## amorphous InGaZnO_x (In/Ga/Zn molar ratio 5/1/6), O atom (bonded to 2 In and 2 Zn; 2.96 Å from the defect) at interstitial H (charge -1; as a hydroxyl; nearest metals Zn at 2.4 Å, Zn at 2.4 Å, Zn at 2.4 Å, Ga at 2.6 Å and In at 2.7 Å)
r²SCAN results
remark: not checked against measurements; a learned potential made the glass; it may ionize in a larger cell; metals trap two of the electrons, and in HSE06 such forms are almost never as stable as charge +1; includes a lasting rearrangement of the glass; without the cell's charged background, about 0.2 eV higher per unit of positive charge; with the core hole its sign may differ
initial-state O 1s binding-energy shift (relative to its element's mean in the defect-free film): 0.04 eV
initial-state O 1s binding-energy shift (relative to the same atom without the defect): 0.00 eV

## amorphous form of Ga2O3, O atom (neighbours Ga at 1.85 Å (which has 4 O), Ga at 1.92 Å (5 O), Ga at 1.95 Å (5 O)), melt-quench model no. 8, without defects
r²SCAN results
remark: not checked against measurements; a learned potential made the glass
initial-state O 1s binding-energy shift (relative to its element's mean in the defect-free film): -0.19 eV

## amorphous oxide of Ga and Zn in the atomic ratio 5:1, O atom (bonded to 2 Ga and 1 Zn; 3.71 Å from the defect) at interstitial H (charge +1; as a hydroxyl; nearest metals Ga at 2.3 Å, Zn at 2.3 Å, Ga at 2.6 Å, Ga at 2.7 Å and Ga at 2.8 Å)
r²SCAN results
remark: not checked against measurements; a learned potential made the glass; includes a lasting rearrangement of the glass; without the cell's charged background, about 0.2 eV higher per unit of positive charge; with the core hole its sign may differ
initial-state O 1s binding-energy shift (relative to its element's mean in the defect-free film): 0.13 eV
initial-state O 1s binding-energy shift (relative to the same atom without the defect): 0.51 eV

## melt-quenched amorphous InGaZnO4 (quench rate 3 K/ps), O atom (bonded to 1 In and 3 Ga; to 1 In and 2 Ga without the defect; 3.62 Å from the defect) at interstitial H (charge -1; as a hydroxyl; nearest metals Zn at 2.5 Å, In at 2.6 Å, In at 2.7 Å, In at 2.7 Å and In at 2.7 Å)
r²SCAN results
remark: not checked against measurements; a learned potential made the glass; metals trap two of the electrons, and in HSE06 such forms are almost never as stable as charge +1; includes a lasting rearrangement of the glass; without the cell's charged background, about 0.2 eV higher per unit of positive charge; with the core hole its sign may differ
initial-state O 1s binding-energy shift (relative to its element's mean in the defect-free film): 0.27 eV
initial-state O 1s binding-energy shift (relative to the same atom without the defect): 0.07 eV

## amorphous In-Ga-Zn oxide (In:Ga:Zn = 1:1:2), O atom (neighbours Zn at 1.90 Å (which has 4 O), Zn at 2.02 Å (4 O), In at 2.11 Å (6 O), In at 2.20 Å (6 O)), defect-free, quenched sample 7
r²SCAN results
remark: not checked against measurements; a learned potential made the glass
initial-state O 1s binding-energy shift (relative to its element's mean in the defect-free film): -0.09 eV

## amorphous InGaZnO_x (In/Ga/Zn molar ratio 10/1/1), O atom (bonded to 3 In and 1 Zn; 2.63 Å from the defect) at an O vacancy holding one H (charge -1; as H on metal; the missing O was bonded to 4 In; nearest metals In at 1.7 Å, In at 1.9 Å, In at 2.6 Å, In at 2.6 Å and In at 4.0 Å)
r²SCAN results
remark: not checked against measurements; a learned potential made the glass; it may ionize in a larger cell; metals trap two of the electrons, and in HSE06 such forms are almost never as stable as charge +1; without the cell's charged background, about 0.2 eV higher per unit of positive charge; with the core hole its sign may differ
initial-state O 1s binding-energy shift (relative to its element's mean in the defect-free film): 0.04 eV
initial-state O 1s binding-energy shift (relative to the same atom without the defect): -0.39 eV

## amorphous InGaZnO_x (In/Ga/Zn molar ratio 4/1/1), O atom (bonded to 4 In; 3.70 Å from the defect) at interstitial H (charge -1; as a hydroxyl; nearest metals In at 2.5 Å, In at 2.7 Å, In at 2.8 Å, In at 3.2 Å and In at 3.3 Å)
r²SCAN results
remark: not checked against measurements; a learned potential made the glass; metals trap two of the electrons, and in HSE06 such forms are almost never as stable as charge +1; includes a lasting rearrangement of the glass; without the cell's charged background, about 0.2 eV higher per unit of positive charge; with the core hole its sign may differ
initial-state O 1s binding-energy shift (relative to its element's mean in the defect-free film): -0.20 eV
initial-state O 1s binding-energy shift (relative to the same atom without the defect): -0.14 eV

## amorphous oxide of In and Zn in the atomic ratio 1:1, O atom (bonded to 4 Zn; 3.64 Å from the defect) at interstitial H (charge +1; as a hydroxyl; nearest metals Zn at 2.5 Å, Zn at 2.5 Å, In at 2.6 Å, Zn at 2.9 Å and Zn at 2.9 Å)
r²SCAN results
remark: not checked against measurements; a learned potential made the glass; without the cell's charged background, about 0.2 eV higher per unit of positive charge; with the core hole its sign may differ
initial-state O 1s binding-energy shift (relative to its element's mean in the defect-free film): -0.04 eV
initial-state O 1s binding-energy shift (relative to the same atom without the defect): -0.03 eV

## amorphous oxide of In and Zn in the atomic ratio 1:3, O atom (bonded to 4 Zn; 2.14 Å from the defect) at interstitial H (charge -1; as H on metal; nearest metals Zn at 1.5 Å, Zn at 1.8 Å, Zn at 2.1 Å, Zn at 2.7 Å and Zn at 3.1 Å)
r²SCAN results
remark: not checked against measurements; a learned potential made the glass; usually not the lowest form at this charge; without the cell's charged background, about 0.2 eV higher per unit of positive charge; with the core hole its sign may differ
initial-state O 1s binding-energy shift (relative to its element's mean in the defect-free film): 0.18 eV
initial-state O 1s binding-energy shift (relative to the same atom without the defect): -0.42 eV

## amorphous Ga-Zn oxide (Ga:Zn = 1:5), O atom (bonded to 1 Ga and 3 Zn; 2.81 Å from the defect) at an O vacancy holding one H (charge -1; as H on metal; the missing O was bonded to 1 Ga and 3 Zn; nearest metals Ga at 1.7 Å, Zn at 1.8 Å, Zn at 2.3 Å, Zn at 2.6 Å and Zn at 3.1 Å)
r²SCAN results
remark: not checked against measurements; a learned potential made the glass; it may ionize in a larger cell; metals trap two of the electrons, and in HSE06 such forms are almost never as stable as charge +1; without the cell's charged background, about 0.2 eV higher per unit of positive charge; with the core hole its sign may differ
initial-state O 1s binding-energy shift (relative to its element's mean in the defect-free film): 0.44 eV
initial-state O 1s binding-energy shift (relative to the same atom without the defect): -0.20 eV

## amorphous oxide of In and Zn in the atomic ratio 1:2, O atom (bonded to 2 In and 1 Zn; to 3 In and 1 Zn without the defect; 3.14 Å from the defect) at an O vacancy holding one H (charge -1; as H on metal; the missing O was bonded to 3 Zn; nearest metals Zn at 1.7 Å, Zn at 1.7 Å, Zn at 2.8 Å, Zn at 3.1 Å and In at 3.1 Å)
r²SCAN results
remark: not checked against measurements; a learned potential made the glass; it may ionize in a larger cell; metals trap two of the electrons, and in HSE06 such forms are almost never as stable as charge +1; includes a lasting rearrangement of the glass; without the cell's charged background, about 0.2 eV higher per unit of positive charge; with the core hole its sign may differ
initial-state O 1s binding-energy shift (relative to its element's mean in the defect-free film): -0.71 eV
initial-state O 1s binding-energy shift (relative to the same atom without the defect): -0.29 eV

## amorphous oxide of Ga and Zn in the atomic ratio 2:1, O atom (neighbours Ga at 1.83 Å (which has 4 O), Ga at 1.94 Å (5 O), Ga at 1.95 Å (4 O); 2.88 Å from the defect) at interstitial H (charge -1; as H on metal; nearest metals Ga at 1.6 Å, Zn at 2.5 Å, Zn at 3.0 Å, Zn at 3.1 Å and Zn at 3.2 Å)
r²SCAN results
remark: not checked against measurements; a learned potential made the glass; usually not the lowest form at this charge; without the cell's charged background, about 0.2 eV higher per unit of positive charge; with the core hole its sign may differ
initial-state O 1s binding-energy shift (relative to its element's mean in the defect-free film): -0.41 eV
initial-state O 1s binding-energy shift (relative to the same atom without the defect): -0.77 eV

## amorphous In-Ga oxide (In:Ga = 2:1), O atom (of a hydroxyl; neighbours In at 2.24 Å (which has 5 O), In at 2.29 Å (6 O), In at 2.37 Å (6 O); H at 0.982 Å; 0.98 Å from the defect) at interstitial H (charge -1; as a hydroxyl; nearest metals In at 2.4 Å, In at 2.5 Å, In at 2.5 Å, In at 2.9 Å and Ga at 3.2 Å)
r²SCAN results
remark: not checked against measurements; a learned potential made the glass; it may ionize in a larger cell; metals trap two of the electrons, and in HSE06 such forms are almost never as stable as charge +1; includes a lasting rearrangement of the glass; without the cell's charged background, about 0.2 eV higher per unit of positive charge; with the core hole its sign may differ
initial-state O 1s binding-energy shift (relative to its element's mean in the defect-free film): 0.29 eV
initial-state O 1s binding-energy shift (relative to the same atom without the defect): 0.08 eV

## amorphous In-Ga-Zn oxide (In:Ga:Zn = 1:2:1), O atom (bonded to 1 In and 3 Zn; 3.51 Å from the defect) at an O vacancy holding one H (charge +1; as H on metal; the missing O was bonded to 1 In, 1 Ga and 1 Zn; nearest metals Ga at 1.8 Å, Zn at 2.3 Å, In at 2.6 Å, Ga at 3.2 Å and Zn at 3.3 Å)
r²SCAN results
remark: not checked against measurements; a learned potential made the glass; without the cell's charged background, about 0.2 eV higher per unit of positive charge; with the core hole its sign may differ
initial-state O 1s binding-energy shift (relative to its element's mean in the defect-free film): 0.93 eV
initial-state O 1s binding-energy shift (relative to the same atom without the defect): 0.38 eV

## amorphous InGaZnO_x (In/Ga/Zn molar ratio 3/1/2), O atom (bonded to 1 In, 1 Ga and 2 Zn; 3.43 Å from the defect) at an O vacancy holding one H (charge +1; as H on metal; the missing O was bonded to 3 In and 1 Ga; nearest metals Ga at 1.9 Å, In at 2.2 Å, In at 2.3 Å, In at 2.7 Å and Zn at 3.0 Å)
r²SCAN results
remark: not checked against measurements; a learned potential made the glass; without the cell's charged background, about 0.2 eV higher per unit of positive charge; with the core hole its sign may differ
initial-state O 1s binding-energy shift (relative to its element's mean in the defect-free film): -0.22 eV
initial-state O 1s binding-energy shift (relative to the same atom without the defect): -0.03 eV

## amorphous oxide of Ga and Zn in the atomic ratio 1:2, O atom (bonded to 1 Ga and 3 Zn; 2.75 Å from the defect) at an O vacancy holding one H (charge -1; as H on metal; the missing O was bonded to 4 Zn; nearest metals Zn at 1.8 Å, Zn at 1.8 Å, Zn at 2.0 Å, Zn at 2.2 Å and Ga at 3.1 Å)
r²SCAN results
remark: not checked against measurements; a learned potential made the glass; it may ionize in a larger cell; metals trap two of the electrons, and in HSE06 such forms are almost never as stable as charge +1; without the cell's charged background, about 0.2 eV higher per unit of positive charge; with the core hole its sign may differ
initial-state O 1s binding-energy shift (relative to its element's mean in the defect-free film): 0.19 eV
initial-state O 1s binding-energy shift (relative to the same atom without the defect): -0.14 eV

## amorphous InGaZnO_x (In/Ga/Zn molar ratio 2/3/1), O atom (bonded to 1 In and 2 Ga; 3.31 Å from the defect) at an O vacancy holding one H (charge -1; as H on metal; the missing O was bonded to 2 In, 1 Ga and 1 Zn; nearest metals In at 1.7 Å, Zn at 2.2 Å, Ga at 2.3 Å, In at 3.1 Å and Ga at 3.4 Å)
r²SCAN results
remark: not checked against measurements; a learned potential made the glass; it may ionize in a larger cell; metals trap two of the electrons, and in HSE06 such forms are almost never as stable as charge +1; without the cell's charged background, about 0.2 eV higher per unit of positive charge; with the core hole its sign may differ
initial-state O 1s binding-energy shift (relative to its element's mean in the defect-free film): 0.32 eV
initial-state O 1s binding-energy shift (relative to the same atom without the defect): 0.04 eV

## amorphous oxide of In and Ga in the atomic ratio 1:5, O atom (bonded to 3 Ga; 3.41 Å from the defect) at an O vacancy (charge +2; the missing O was bonded to 1 In and 2 Ga; nearest metals Ga at 2.1 Å, Ga at 2.4 Å, In at 2.5 Å, Ga at 3.6 Å and Ga at 3.6 Å)
r²SCAN results
remark: not checked against measurements; a learned potential made the glass; includes a lasting rearrangement of the glass; without the cell's charged background, about 0.2 eV higher per unit of positive charge; with the core hole its sign may differ
initial-state O 1s binding-energy shift (relative to its element's mean in the defect-free film): 0.26 eV
initial-state O 1s binding-energy shift (relative to the same atom without the defect): -0.04 eV

## amorphous In-Ga oxide (In:Ga = 1:2), O atom (bonded to 1 In and 3 Ga; 3.93 Å from the defect) at an O vacancy with one H 3.6 Å away (charge -1; as H on metal; the missing O was bonded to 1 In and 2 Ga; the metals nearest to the vacant site are In at 1.5 Å, Ga at 1.7 Å, In at 2.5 Å, Ga at 3.0 Å and Ga at 3.3 Å)
r²SCAN results
remark: not checked against measurements; a learned potential made the glass; metals trap two of the electrons, and in HSE06 such forms are almost never as stable as charge +1; without the cell's charged background, about 0.2 eV higher per unit of positive charge; with the core hole its sign may differ
initial-state O 1s binding-energy shift (relative to its element's mean in the defect-free film): 0.65 eV
initial-state O 1s binding-energy shift (relative to the same atom without the defect): 0.35 eV

## amorphous oxide of In and Zn in the atomic ratio 2:1, O atom (bonded to 2 In and 2 Zn; 3.42 Å from the defect) at an O vacancy holding one H (charge +1; as H on metal; the missing O was bonded to 1 In and 2 Zn; nearest metals Zn at 1.9 Å, In at 1.9 Å, Zn at 2.4 Å, In at 3.4 Å and In at 3.5 Å)
r²SCAN results
remark: not checked against measurements; a learned potential made the glass; without the cell's charged background, about 0.2 eV higher per unit of positive charge; with the core hole its sign may differ
initial-state O 1s binding-energy shift (relative to its element's mean in the defect-free film): 0.38 eV
initial-state O 1s binding-energy shift (relative to the same atom without the defect): 0.15 eV

## amorphous InGaZnO_x (In/Ga/Zn molar ratio 3/2/1), O atom (bonded to 3 In and 1 Ga; 3.69 Å from the defect) at interstitial H (charge -1; as H on metal; nearest metals Zn at 1.8 Å, In at 1.9 Å, Ga at 2.6 Å, Ga at 3.0 Å and In at 3.0 Å)
r²SCAN results
remark: not checked against measurements; a learned potential made the glass; usually not the lowest form at this charge; without the cell's charged background, about 0.2 eV higher per unit of positive charge; with the core hole its sign may differ
initial-state O 1s binding-energy shift (relative to its element's mean in the defect-free film): -0.06 eV
initial-state O 1s binding-energy shift (relative to the same atom without the defect): 0.06 eV

## amorphous InGaZnO_x (In/Ga/Zn molar ratio 1/4/1), O atom (neighbours Ga at 1.89 Å (which has 4 O), Ga at 1.96 Å (4 O), Ga at 1.98 Å (4 O), Zn at 2.19 Å (4 O); 3.83 Å from the defect) at an O vacancy (charge +2; the missing O was bonded to 3 Ga; nearest metals Ga at 2.4 Å, Ga at 2.8 Å, Ga at 2.9 Å, Ga at 3.2 Å and Ga at 3.3 Å)
r²SCAN results
remark: not checked against measurements; a learned potential made the glass; includes a lasting rearrangement of the glass; without the cell's charged background, about 0.2 eV higher per unit of positive charge; with the core hole its sign may differ
initial-state O 1s binding-energy shift (relative to its element's mean in the defect-free film): 1.32 eV
initial-state O 1s binding-energy shift (relative to the same atom without the defect): 0.70 eV

## amorphous In-Ga-Zn oxide (In:Ga:Zn = 2:1:1), O atom (bonded to 1 In, 1 Ga and 1 Zn; 3.40 Å from the defect) at an O vacancy with one H 3.7 Å away (charge -1; as H on metal; the missing O was bonded to 1 In, 1 Ga and 1 Zn; the metals nearest to the vacant site are In at 2.2 Å, In at 2.6 Å, Ga at 3.3 Å, Zn at 3.6 Å and Ga at 3.8 Å)
r²SCAN results
remark: not checked against measurements; a learned potential made the glass; it may ionize in a larger cell; metals trap two of the electrons, and in HSE06 such forms are almost never as stable as charge +1; includes a lasting rearrangement of the glass; without the cell's charged background, about 0.2 eV higher per unit of positive charge; with the core hole its sign may differ
initial-state O 1s binding-energy shift (relative to its element's mean in the defect-free film): -0.58 eV
initial-state O 1s binding-energy shift (relative to the same atom without the defect): -0.52 eV

## amorphous In-Ga oxide (In:Ga = 3:1), O atom (bonded to 3 In; to 4 In without the defect; 2.72 Å from the defect) at interstitial H (charge -1; as a hydroxyl; nearest metals Ga at 2.4 Å, In at 2.4 Å, In at 2.5 Å, In at 2.7 Å and In at 3.5 Å)
r²SCAN results
remark: not checked against measurements; a learned potential made the glass; metals trap two of the electrons, and in HSE06 such forms are almost never as stable as charge +1; includes a lasting rearrangement of the glass; without the cell's charged background, about 0.2 eV higher per unit of positive charge; with the core hole its sign may differ
initial-state O 1s binding-energy shift (relative to its element's mean in the defect-free film): -0.54 eV
initial-state O 1s binding-energy shift (relative to the same atom without the defect): -1.20 eV

## amorphous InGaZnO_x (In/Ga/Zn molar ratio 1/3/6), O atom (bonded to 2 Ga and 1 Zn; 3.69 Å from the defect) at an O vacancy holding one H (charge +1; as H on metal; the missing O was bonded to 1 Ga and 3 Zn; nearest metals Ga at 1.7 Å, Zn at 2.0 Å, Zn at 2.1 Å, Zn at 2.6 Å and Zn at 3.4 Å)
r²SCAN results
remark: not checked against measurements; a learned potential made the glass; without the cell's charged background, about 0.2 eV higher per unit of positive charge; with the core hole its sign may differ
initial-state O 1s binding-energy shift (relative to its element's mean in the defect-free film): 0.18 eV
initial-state O 1s binding-energy shift (relative to the same atom without the defect): -0.28 eV

## amorphous InGaZnO_x (In/Ga/Zn molar ratio 1/1/4), O atom (bonded to 2 Ga and 1 Zn; 3.04 Å from the defect) at an O vacancy with one H 3.4 Å away (charge -1; as H on metal; the missing O was bonded to 1 Ga and 2 Zn; the metals nearest to the vacant site are Zn at 1.6 Å, Zn at 1.7 Å, Zn at 2.1 Å, Zn at 2.2 Å and Zn at 3.3 Å)
r²SCAN results
remark: not checked against measurements; a learned potential made the glass; it may ionize in a larger cell; metals trap two of the electrons, and in HSE06 such forms are almost never as stable as charge +1; includes a lasting rearrangement of the glass; without the cell's charged background, about 0.2 eV higher per unit of positive charge; with the core hole its sign may differ
initial-state O 1s binding-energy shift (relative to its element's mean in the defect-free film): 0.13 eV
initial-state O 1s binding-energy shift (relative to the same atom without the defect): -0.01 eV

## amorphous oxide of Ga and Zn in the atomic ratio 1:1, O atom (bonded to 1 Ga and 3 Zn; 3.00 Å from the defect) at an O vacancy (charge 0; the missing O was bonded to 2 Ga and 1 Zn; nearest metals Ga at 1.2 Å, Ga at 1.7 Å, Zn at 2.7 Å, Ga at 3.1 Å and Zn at 3.3 Å)
r²SCAN results
remark: not checked against measurements; a learned potential made the glass; with the core hole its sign may differ
initial-state O 1s binding-energy shift (relative to its element's mean in the defect-free film): -0.03 eV
initial-state O 1s binding-energy shift (relative to the same atom without the defect): 0.15 eV

## amorphous oxide of In and Zn in the atomic ratio 1:5, O atom (bonded to 4 Zn; 3.94 Å from the defect) at an O vacancy holding two H (charge 0; as two H on metals; the missing O was bonded to 2 In and 2 Zn; nearest metals Zn at 1.9 Å, In at 2.2 Å, In at 2.5 Å, Zn at 2.7 Å and Zn at 3.6 Å)
r²SCAN results
remark: not checked against measurements; a learned potential made the glass; with the core hole its sign may differ
initial-state O 1s binding-energy shift (relative to its element's mean in the defect-free film): -0.08 eV
initial-state O 1s binding-energy shift (relative to the same atom without the defect): 0.28 eV

## amorphous InGaZnO_x (In/Ga/Zn molar ratio 1/3/2), O atom (bonded to 1 In and 2 Ga; 3.74 Å from the defect) (the higher in shift of 2 such) at interstitial H (charge +1; as a hydroxyl; nearest metals Ga at 2.4 Å, In at 2.5 Å, In at 2.5 Å, Zn at 2.7 Å and Ga at 2.9 Å)
r²SCAN results
remark: not checked against measurements; a learned potential made the glass; without the cell's charged background, about 0.2 eV higher per unit of positive charge; with the core hole its sign may differ
initial-state O 1s binding-energy shift (relative to its element's mean in the defect-free film): 0.51 eV
initial-state O 1s binding-energy shift (relative to the same atom without the defect): 0.19 eV

## amorphous oxide of In and Zn in the atomic ratio 5:1, O atom (of a hydroxyl; neighbours In at 2.15 Å (which has 5 O), In at 2.23 Å (5 O), In at 2.44 Å (6 O); H at 0.983 Å; 0.98 Å from the defect) at interstitial H (charge +1; as a hydroxyl; nearest metals In at 2.6 Å, In at 2.8 Å, In at 2.9 Å, In at 2.9 Å and In at 3.1 Å)
r²SCAN results
remark: not checked against measurements; a learned potential made the glass; without the cell's charged background, about 0.2 eV higher per unit of positive charge; with the core hole its sign may differ
initial-state O 1s binding-energy shift (relative to its element's mean in the defect-free film): 1.01 eV
initial-state O 1s binding-energy shift (relative to the same atom without the defect): 1.53 eV